DFT results

[r²SCAN] SrCaPb4O10 (P1): calculated bandgap = 0.73 eV
[HSE06] Mg2Ti3O8 (C2/m, No. 12): calculated bandgap = 4.18 eV
[r²SCAN] HfZrTi2Cu4Si8 (I4mm, No. 107), +1.5% shear strain between [110] and [001]: calculated bandgap = 0.00 eV
[DD-r2SCANH] C8H4N2S2 (P21/c, No. 14): calculated bandgap = 5.09 eV